{"compound": "an N dangling bond (backed by two Si) near the interface of Si3N4 on the polar faces of Al0.25Ga0.75N", "system": "2.7 Å into the amorphous Si3N4 from interface 1, the metal face, (0001), of Al0.25Ga0.75N against Si3N4, total charge 0, reaction: N• + H2 → N-H + H", "method": "r2SCAN + transition-state theory with a kT/h prefactor", "remark": "one path at one site in one model; the released atom ends up bonded, not free; not checked against measurements", "decadic logarithm of the forward rate constant in 1/s, corrected for zero-point energy, at 125 °C": 10.6, "decadic logarithm of the forward rate constant in 1/s, corrected for zero-point energy, at 400 °C": 11.8, "log10 of the ZPE-corrected reverse rate constant in s⁻¹ at 125 °C": -7.1, "log10 of the ZPE-corrected reverse rate constant in s⁻¹ at 400 °C": 1.3}
{"compound": "near-interface oxygen vacancy in a-HfO2/a-InGaZnO4", "system": "0.5 Å into the amorphous InGaZnO4 from interface 2, total charge +2, reaction: H in the O vacancy + H on a nearby anion → the vacancy + H2", "method": "HSE06 + transition-state theory with a kT/h prefactor", "remark": "one path at one site in one model; the reactants have a lower arrangement; not checked against measurements", "decadic logarithm of the forward rate constant in 1/s, corrected for zero-point energy, at 125 °C": 6.2, "decadic logarithm of the forward rate constant in 1/s, corrected for zero-point energy, at 400 °C": 9.2}
{"compound": "silicon dangling bond with three oxygen back bonds near the interface between SiO2 and Si(001) (model 3)", "system": "3.6 Å into the amorphous SiO2 from interface 2, total charge 0, reaction: Si• + HCl → Si-Cl + H", "method": "r2SCAN+rVV10 + transition-state theory with a kT/h prefactor", "remark": "one path at one site in one model; the released atom ends up bonded, not free; not checked against measurements", "decadic logarithm of the forward rate constant in 1/s, corrected for zero-point energy, at 125 °C": 7.3, "decadic logarithm of the forward rate constant in 1/s, corrected for zero-point energy, at 400 °C": 9.8}
{"compound": "SiO2 on Si0.75Ge0.25(001) strained to Si", "system": "Si dangling bond (backed by two Si and one Ge, a centre of the Pb family) near the interface, 0.9 Å into the Si0.75Ge0.25 from interface 1, total charge 0, reaction: Si• + H2 → Si-H + H", "method": "LC-ωPBE + transition-state theory with a kT/h prefactor", "remark": "one path at one site in one model; the released atom ends up bonded, not free; the same calculation in HSE06 missed its lab check", "decadic logarithm of the forward rate constant in 1/s, corrected for zero-point energy, at 125 °C": 2.2, "decadic logarithm of the forward rate constant in 1/s, corrected for zero-point energy, at 400 °C": 6.8}
{"compound": "regular Si-O bonding site near the all-amorphous interface of HfO2 on SiO2", "system": "1.3 Å into the amorphous SiO2 from interface 1, total charge 0, reaction: Si-O + a free H atom → Si• + H-O", "method": "r2SCAN+rVV10 + transition-state theory with a kT/h prefactor", "remark": "one path at one site in one model; the bonds that change differ from those named; the path may cross electronic states; an end point may not be fully relaxed; more than one step, with one saddle converged; not checked against measurements", "decadic logarithm of the forward rate constant in 1/s, corrected for zero-point energy, at 125 °C": -12.3, "decadic logarithm of the forward rate constant in 1/s, corrected for zero-point energy, at 400 °C": -1.8}
{"compound": "a Si dangling bond (backed by two Ge and one Si) near the interface of HfO2/SiO2 on Si0.75Ge0.25(001) strained to Si", "system": "0.6 Å into the Si0.75Ge0.25 from interface 4, the lower (001) face of Si0.75Ge0.25 against SiO2, total charge 0, reaction: Si-H + HF → Si-F + H2", "method": "RPBE + transition-state theory with a kT/h prefactor", "remark": "one path at one site in one model; not checked against measurements", "decadic logarithm of the forward rate constant in 1/s, corrected for zero-point energy, at 125 °C": -4.3, "decadic logarithm of the forward rate constant in 1/s, corrected for zero-point energy, at 400 °C": 3.0}
{"compound": "near-interface oxygen vacancy in a-SiO2/a-InGaZnO4", "system": "1.6 Å into the amorphous SiO2 from interface 1, total charge +1, reaction: H in the O vacancy → the vacancy + H on a nearby anion", "method": "HSE06 + transition-state theory with a kT/h prefactor", "remark": "one path at one site in one model; may include a change elsewhere in the stack; not checked against measurements", "decadic logarithm of the forward rate constant in 1/s, corrected for zero-point energy, at 125 °C": -12.1, "decadic logarithm of the forward rate constant in 1/s, corrected for zero-point energy, at 400 °C": -1.6, "log10 of the ZPE-corrected reverse rate constant in s⁻¹ at 125 °C": -14.6, "log10 of the ZPE-corrected reverse rate constant in s⁻¹ at 400 °C": -3.1}
{"compound": "O vacancy near the interface of amorphous Al2O3 on bixbyite In2O3(001)", "system": "1.9 Å into the amorphous Al2O3 from interface 2, total charge +1, reaction: H in the O vacancy → the vacancy + H on a nearby anion", "method": "r2SCAN + transition-state theory with a kT/h prefactor", "remark": "one path at one site in one model; not checked against measurements", "decadic logarithm of the forward rate constant in 1/s, corrected for zero-point energy, at 125 °C": -13.5, "decadic logarithm of the forward rate constant in 1/s, corrected for zero-point energy, at 400 °C": -2.5}
{"compound": "vacant O site near the interface of the Hf0.5Zr0.5O2/SiO2 stack on the (001) face of Si", "system": "0.1 Å into the amorphous Hf0.5Zr0.5O2 from interface 2, the first interface of SiO2 with Hf0.5Zr0.5O2, total charge 0, reaction: the O vacancy + H2 → 2 H on its cations", "method": "HISS + transition-state theory with a kT/h prefactor", "remark": "one path at one site in one model; an end point may not be fully relaxed; not checked against measurements", "decadic logarithm of the forward rate constant in 1/s, corrected for zero-point energy, at 125 °C": 10.3, "decadic logarithm of the forward rate constant in 1/s, corrected for zero-point energy, at 400 °C": 11.6, "log10 of the ZPE-corrected reverse rate constant in s⁻¹ at 125 °C": -15.1, "log10 of the ZPE-corrected reverse rate constant in s⁻¹ at 400 °C": -3.4}
{"compound": "a regular Al-O bond near the interface of amorphous Al2O3 on amorphous InGaZn4O7", "system": "2.9 Å into the amorphous Al2O3 from interface 1, total charge 0, reaction: Al-O + H2O → Al-OH + H-O", "method": "r2SCAN + transition-state theory with a kT/h prefactor", "remark": "one path at one site in one model; the bonds that change differ from those named; more than one step, with one saddle converged; not checked against measurements", "decadic logarithm of the forward rate constant in 1/s, corrected for zero-point energy, at 125 °C": -2.4, "decadic logarithm of the forward rate constant in 1/s, corrected for zero-point energy, at 400 °C": 4.1, "log10 of the ZPE-corrected reverse rate constant in s⁻¹ at 125 °C": 2.9, "log10 of the ZPE-corrected reverse rate constant in s⁻¹ at 400 °C": 7.2}
{"compound": "Si3≡Si• dangling bond near the HfO2/Si(001) interface", "system": "0.6 Å into the Si from interface 1, the upper (001) face of Si against HfO2, total charge 0, reaction: Si• + H2 → Si-H + H", "method": "HISS + transition-state theory with a kT/h prefactor", "remark": "one path at one site in one model; the released atom ends up bonded, not free; the same calculation in HSE06 missed its lab check", "decadic logarithm of the forward rate constant in 1/s, corrected for zero-point energy, at 125 °C": 0.9, "decadic logarithm of the forward rate constant in 1/s, corrected for zero-point energy, at 400 °C": 6.0, "log10 of the ZPE-corrected reverse rate constant in s⁻¹ at 125 °C": 5.0, "log10 of the ZPE-corrected reverse rate constant in s⁻¹ at 400 °C": 8.4}
{"compound": "Si dangling bond back-bonded to three N atoms near the interface of Si3N4 on the polar faces of GaN", "system": "1.0 Å into the amorphous Si3N4 from interface 2, the N face, (000-1), of GaN against Si3N4, total charge 0, reaction: Si• + H2 → Si-H + H", "method": "HISS + transition-state theory with a kT/h prefactor", "remark": "one path at one site in one model; not checked against measurements", "decadic logarithm of the forward rate constant in 1/s, corrected for zero-point energy, at 125 °C": 7.6, "decadic logarithm of the forward rate constant in 1/s, corrected for zero-point energy, at 400 °C": 10.0}
{"compound": "regular Al-O bond near the interface of Al2O3 on Ge(001)", "system": "0.9 Å into the amorphous Al2O3 from interface 1, the upper (001) face of Ge against Al2O3, total charge 0, reaction: Al-O + H2 → Al-H + H-O", "method": "HSE06 + transition-state theory with a kT/h prefactor", "remark": "one path at one site in one model; not checked against measurements", "decadic logarithm of the forward rate constant in 1/s, corrected for zero-point energy, at 125 °C": -15.8, "decadic logarithm of the forward rate constant in 1/s, corrected for zero-point energy, at 400 °C": -3.8}
{"compound": "near-interface N vacancy in Al2O3/Al0.25Ga0.75N(0001)", "system": "6.1 Å into the Al0.25Ga0.75N from interface 2, the N face, (000-1), of Al0.25Ga0.75N against Al2O3, total charge +2, reaction: H in the N vacancy → the vacancy + H on a nearby anion", "method": "HISS + transition-state theory with a kT/h prefactor", "remark": "one path at one site in one model; not checked against measurements", "decadic logarithm of the forward rate constant in 1/s, corrected for zero-point energy, at 125 °C": -19.4, "decadic logarithm of the forward rate constant in 1/s, corrected for zero-point energy, at 400 °C": -6.0}
{"compound": "near-interface oxygen vacancy in a-Al2O3/a-SiO2", "system": "0.5 Å into the amorphous SiO2 from interface 1, total charge +1, reaction: H in the O vacancy → the vacancy + H on a nearby anion", "method": "HISS + transition-state theory with a kT/h prefactor", "remark": "one path at one site in one model; more than one step, with one saddle converged; not checked against measurements", "decadic logarithm of the forward rate constant in 1/s, corrected for zero-point energy, at 125 °C": -11.8, "decadic logarithm of the forward rate constant in 1/s, corrected for zero-point energy, at 400 °C": -1.5}
{"compound": "dangling-bond center As2O≡In• near the interface between HfO2 and an In-terminated InAs(001) substrate", "system": "0.3 Å into the InAs from interface 1, the upper cation-terminated (001) face of InAs against HfO2, total charge +1, reaction: In-H + H on an anion → bare In + H2", "method": "HSE06 + transition-state theory with a kT/h prefactor", "remark": "one path at one site in one model; an end point may not be fully relaxed; not checked against measurements", "decadic logarithm of the forward rate constant in 1/s, corrected for zero-point energy, at 125 °C": 3.7, "decadic logarithm of the forward rate constant in 1/s, corrected for zero-point energy, at 400 °C": 7.7}
{"compound": "near-interface trivalent silicon (two Si back bonds, one O back bond), HfO2/SiO2 bilayer on Si(001)", "system": "0.6 Å into the Si from interface 1, the upper (001) face of Si against SiO2, total charge 0, reaction: Si• + HF → Si-F + H", "method": "r2SCAN+rVV10 + transition-state theory with a kT/h prefactor", "remark": "one path at one site in one model; the released atom ends up bonded, not free; not checked against measurements", "decadic logarithm of the forward rate constant in 1/s, corrected for zero-point energy, at 125 °C": -6.3, "decadic logarithm of the forward rate constant in 1/s, corrected for zero-point energy, at 400 °C": 1.8, "log10 of the ZPE-corrected reverse rate constant in s⁻¹ at 125 °C": -7.3, "log10 of the ZPE-corrected reverse rate constant in s⁻¹ at 400 °C": 1.2}
{"compound": "an N vacancy near the interface of amorphous Al2O3 on amorphous Si3N4", "system": "0.3 Å into the amorphous Si3N4 from interface 1, total charge +2, reaction: H in the N vacancy → the vacancy + H on a nearby anion", "method": "HSE06 + transition-state theory with a kT/h prefactor", "remark": "one path at one site in one model; not checked against measurements", "decadic logarithm of the forward rate constant in 1/s, corrected for zero-point energy, at 125 °C": -1.0, "decadic logarithm of the forward rate constant in 1/s, corrected for zero-point energy, at 400 °C": 4.9, "log10 of the ZPE-corrected reverse rate constant in s⁻¹ at 125 °C": -21.1, "log10 of the ZPE-corrected reverse rate constant in s⁻¹ at 400 °C": -6.9}
{"compound": "near-interface N vacancy in SiO2/GaN(1-100)", "system": "1.7 Å into the GaN from interface 1, total charge +2, reaction: H in the N vacancy → the vacancy + H on a nearby anion", "method": "HSE06 + transition-state theory with a kT/h prefactor", "remark": "one path at one site in one model; not checked against measurements", "decadic logarithm of the forward rate constant in 1/s, corrected for zero-point energy, at 125 °C": -8.0, "decadic logarithm of the forward rate constant in 1/s, corrected for zero-point energy, at 400 °C": 0.8, "log10 of the ZPE-corrected reverse rate constant in s⁻¹ at 125 °C": -6.5, "log10 of the ZPE-corrected reverse rate constant in s⁻¹ at 400 °C": 1.7}
{"compound": "N dangling bond bonded to two Si, close to the interface of Si3N4 on (001) Si", "system": "1.6 Å into the amorphous Si3N4 from interface 1, total charge 0, reaction: N• + H2 → N-H + H", "method": "RPBE + transition-state theory with a kT/h prefactor", "remark": "one path at one site in one model; the bonds that change differ from those named; not checked against measurements", "decadic logarithm of the forward rate constant in 1/s, corrected for zero-point energy, at 125 °C": -0.4, "decadic logarithm of the forward rate constant in 1/s, corrected for zero-point energy, at 400 °C": 5.2, "log10 of the ZPE-corrected reverse rate constant in s⁻¹ at 125 °C": 6.8, "log10 of the ZPE-corrected reverse rate constant in s⁻¹ at 400 °C": 9.5}
{"compound": "Si4O5N2 on Si(001)", "system": "Si dangling bond (backed by three Si, a centre of the Pb family) near the interface, 0.9 Å into the Si from interface 1, total charge +1, reaction: Si-H + H on an anion → bare Si + H2", "method": "HISS + transition-state theory with a kT/h prefactor", "remark": "one path at one site in one model; the H2 is bound to the site; the same calculation in HSE06 missed its lab check", "decadic logarithm of the forward rate constant in 1/s, corrected for zero-point energy, at 125 °C": -0.2, "decadic logarithm of the forward rate constant in 1/s, corrected for zero-point energy, at 400 °C": 5.4, "log10 of the ZPE-corrected reverse rate constant in s⁻¹ at 125 °C": 9.5, "log10 of the ZPE-corrected reverse rate constant in s⁻¹ at 400 °C": 11.1}
{"compound": "an O dangling bond (backed by one Hf) near the interface of amorphous HfO2 on monolayer WSe2", "system": "1.2 Å into the amorphous HfO2 from interface 1, total charge 0, reaction: O-H + H′2 → O-H′ + HH′", "method": "r2SCAN+rVV10 + transition-state theory with a kT/h prefactor", "remark": "one path at one site in one model; more than one step, with one saddle converged; not checked against measurements", "decadic logarithm of the forward rate constant in 1/s, corrected for zero-point energy, at 125 °C": 2.5, "decadic logarithm of the forward rate constant in 1/s, corrected for zero-point energy, at 400 °C": 7.0, "log10 of the ZPE-corrected reverse rate constant in s⁻¹ at 125 °C": 2.5, "log10 of the ZPE-corrected reverse rate constant in s⁻¹ at 400 °C": 7.0}
{"compound": "dangling-bond center P2O≡In• near the interface between Al2O3 and an In-terminated InP(001) substrate", "system": "0.4 Å into the InP from interface 2, the lower cation-terminated (001) face of InP against Al2O3, total charge 0, reaction: In-H → bare In + H in a nearby bond", "method": "RPBE + transition-state theory with a kT/h prefactor", "remark": "one path at one site in one model; the bonds that change differ from those named; not checked against measurements", "decadic logarithm of the forward rate constant in 1/s, corrected for zero-point energy, at 125 °C": -1.2, "decadic logarithm of the forward rate constant in 1/s, corrected for zero-point energy, at 400 °C": 4.8}
{"compound": "near-interface As dangling bond backed by Al, Ga and In (one each) in an Al2O3 on As-terminated In0.5Ga0.5As(001) stack", "system": "1.1 Å into the In0.5Ga0.5As from interface 1, the upper As-terminated (001) face of In0.5Ga0.5As against Al2O3, total charge 0, reaction: among the atoms of As• + H2O, a step that breaks O-H and forms As-H", "method": "RPBE + transition-state theory with a kT/h prefactor", "remark": "one path at one site in one model; a more direct path may be much lower; may include a change elsewhere in the stack; not checked against measurements", "decadic logarithm of the forward rate constant in 1/s, corrected for zero-point energy, at 125 °C": 11.0, "decadic logarithm of the forward rate constant in 1/s, corrected for zero-point energy, at 400 °C": 12.0}
{"compound": "a Ge dangling bond (backed by two Ge and one O) near the interface of SiO2 on Ge(001)", "system": "0.6 Å into the Ge from interface 1, total charge 0, reaction: Ge• + H2 → Ge-H + H", "method": "LC-ωPBE + transition-state theory with a kT/h prefactor", "remark": "one path at one site in one model; the released atom ends up bonded, not free; not checked against measurements", "decadic logarithm of the forward rate constant in 1/s, corrected for zero-point energy, at 125 °C": -0.9, "decadic logarithm of the forward rate constant in 1/s, corrected for zero-point energy, at 400 °C": 5.0}
{"compound": "near-interface oxygen vacancy in a-Al2O3/a-InGa3Zn2O8", "system": "0.7 Å into the amorphous Al2O3 from interface 1, total charge +1, reaction: H in the O vacancy → the vacancy + H on a nearby anion", "method": "HSE06 + transition-state theory with a kT/h prefactor", "remark": "one path at one site in one model; not checked against measurements", "decadic logarithm of the forward rate constant in 1/s, corrected for zero-point energy, at 125 °C": -18.7, "decadic logarithm of the forward rate constant in 1/s, corrected for zero-point energy, at 400 °C": -5.6}
{"compound": "an O vacancy near the interface of amorphous HfO2 on amorphous In2O3", "system": "0.6 Å into the amorphous In2O3 from interface 1, total charge 0, reaction: the O vacancy + H2 → 2 H on its cations", "method": "HSE06 + transition-state theory with a kT/h prefactor", "remark": "one path at one site in one model; not checked against measurements", "decadic logarithm of the forward rate constant in 1/s, corrected for zero-point energy, at 125 °C": -0.1, "decadic logarithm of the forward rate constant in 1/s, corrected for zero-point energy, at 400 °C": 5.4, "log10 of the ZPE-corrected reverse rate constant in s⁻¹ at 125 °C": -0.2, "log10 of the ZPE-corrected reverse rate constant in s⁻¹ at 400 °C": 5.4}
{"compound": "Si3≡Si• dangling bond near the Al2O3/Si(001) interface", "system": "0.5 Å into the Si from interface 2, the lower (001) face of Si against Al2O3, total charge +1, reaction: Si-H + H on an anion → bare Si + H2", "method": "HSE06 + transition-state theory with a kT/h prefactor", "remark": "one path at one site in one model; this method missed its lab check", "decadic logarithm of the forward rate constant in 1/s, corrected for zero-point energy, at 125 °C": -10.5, "decadic logarithm of the forward rate constant in 1/s, corrected for zero-point energy, at 400 °C": -0.7, "log10 of the ZPE-corrected reverse rate constant in s⁻¹ at 125 °C": 9.2, "log10 of the ZPE-corrected reverse rate constant in s⁻¹ at 400 °C": 11.0}
{"compound": "near-interface V_O, amorphous SiO2 on 1L MoS2", "system": "2.5 Å into the amorphous SiO2 from interface 1, total charge 0, reaction: Si-Si + H2 → Si-H + H-Si", "method": "HISS + transition-state theory with a kT/h prefactor", "remark": "one path at one site in one model; an end point may not be fully relaxed; not checked against measurements", "decadic logarithm of the forward rate constant in 1/s, corrected for zero-point energy, at 125 °C": -14.6, "decadic logarithm of the forward rate constant in 1/s, corrected for zero-point energy, at 400 °C": -3.2, "log10 of the ZPE-corrected reverse rate constant in s⁻¹ at 125 °C": -33.8, "log10 of the ZPE-corrected reverse rate constant in s⁻¹ at 400 °C": -14.5}
{"compound": "a Ge dangling bond (backed by two Ge and one O) near the interface of GeO2 on Ge(001)", "system": "0.9 Å into the Ge from interface 1, total charge 0, reaction: Ge-H → H in one of that atom's back bonds", "method": "r2SCAN + transition-state theory with a kT/h prefactor", "remark": "one path at one site in one model; not checked against measurements", "decadic logarithm of the forward rate constant in 1/s, corrected for zero-point energy, at 125 °C": -2.8, "decadic logarithm of the forward rate constant in 1/s, corrected for zero-point energy, at 400 °C": 3.9, "log10 of the ZPE-corrected reverse rate constant in s⁻¹ at 125 °C": 6.0, "log10 of the ZPE-corrected reverse rate constant in s⁻¹ at 400 °C": 9.0}
{"compound": "V_O near the interface of orthorhombic Hf0.5Zr0.5O2 with its (100) face on amorphous SiO2", "system": "0.3 Å into the orthorhombic Hf0.5Zr0.5O2 from interface 2, total charge +1, reaction: H in the O vacancy → the vacancy + H on a nearby anion", "method": "r2SCAN + transition-state theory with a kT/h prefactor", "remark": "one path at one site in one model; not checked against measurements", "decadic logarithm of the forward rate constant in 1/s, corrected for zero-point energy, at 125 °C": -14.1, "decadic logarithm of the forward rate constant in 1/s, corrected for zero-point energy, at 400 °C": -2.8, "log10 of the ZPE-corrected reverse rate constant in s⁻¹ at 125 °C": 0.8, "log10 of the ZPE-corrected reverse rate constant in s⁻¹ at 400 °C": 6.0}
{"compound": "O dangling bond (backed by one Si) near the interface of SiO2 on the polar faces of 4H-SiC", "system": "3.3 Å into the amorphous SiO2 from interface 1, the Si face, (0001), of 4H-SiC against SiO2, total charge 0, reaction: O-H → bare O + H in a nearby bond", "method": "RPBE + transition-state theory with a kT/h prefactor", "remark": "one path at one site in one model; the bonds that change differ from those named; not checked against measurements", "decadic logarithm of the forward rate constant in 1/s, corrected for zero-point energy, at 125 °C": -15.6, "decadic logarithm of the forward rate constant in 1/s, corrected for zero-point energy, at 400 °C": -3.7, "log10 of the ZPE-corrected reverse rate constant in s⁻¹ at 125 °C": 4.9, "log10 of the ZPE-corrected reverse rate constant in s⁻¹ at 400 °C": 8.4}